Calculated properties

Formula & Symmetry & System & observed & Theory & Remark & Result \\
\hline
CsNaZnO$_2$ & C2/c, monoclinic & - & - & r2SCAN & - & mean electronic relative permittivity 3.488; long-wavelength refractive index (mean over directions) 1.868 \\
MgCdPt$_2$O$_6$ & R3, rhombohedral & - & - & r2SCAN & doubtful & mean electronic relative permittivity 9.383; long-wavelength refractive index (mean over directions) 3.063 \\
Mg$_3$AlGaS$_6$ & R3m, rhombohedral & - & - & PBEsol & doubtful & mean electronic relative permittivity 6.000; long-wavelength refractive index (mean over directions) 2.450 \\
Cs$_2$K$_2$AgAuSb$_2$ & P$\bar{1}$, triclinic & - & - & r²SCAN+D3(BJ)-ATM & doubtful & mean electronic relative permittivity 6.451; long-wavelength refractive index (mean over directions) 2.540 \\
BeZn$_3$S$_2$Se$_2$ & R3m, rhombohedral & - & - & SG4 & - & mean electronic relative permittivity 6.416; long-wavelength refractive index (mean over directions) 2.533; birefringence (extraordinary less ordinary index) 0.010 \\
brownmillerite barium indium oxide & - & (001)-plane biaxial strain: -1% & - & r²SCAN+D3(BJ)-ATM & - & mean electronic relative permittivity 4.152; long-wavelength refractive index (mean over directions) 2.038 \\
H$_4$MgCdO$_4$ & P1, triclinic & - & - & r²SCAN+D3(BJ)-ATM & - & mean electronic relative permittivity 2.893; long-wavelength refractive index (mean over directions) 1.701 \\
AlLuO$_3$ & P$\bar{6}$m2, hexagonal & - & AlLuO3 (Pnma): refractive index = 1.94 (298 K, Ce-activated) & LDA & - & mean electronic relative permittivity 3.388; long-wavelength refractive index (mean over directions) 1.841; birefringence (extraordinary less ordinary index) 0.230 \\
NaHCl$_2$ & Pnnm, orthorhombic & - & - & r²SCAN+D3(BJ)-ATM & - & mean electronic relative permittivity 2.464; long-wavelength refractive index (mean over directions) 1.570 \\
CsBa$_2$TaO$_5$ & Immm, orthorhombic & constrained to the RbBa$_2$TaO$_5$ lattice & - & r²SCAN+D3(BJ)-ATM & - & mean electronic relative permittivity 4.035; long-wavelength refractive index (mean over directions) 2.009 \\
PbCdSSe & C2/m, monoclinic & - & - & PBEsol & doubtful & mean electronic relative permittivity 14.54; long-wavelength refractive index (mean over directions) 3.813 \\
Al$_2$Se$_5$ & I4/m, tetragonal & +2% strain along the [100] axis, no transverse cell relaxation & - & r²SCAN+D4 & - & mean electronic relative permittivity 8.000; long-wavelength refractive index (mean over directions) 2.828 \\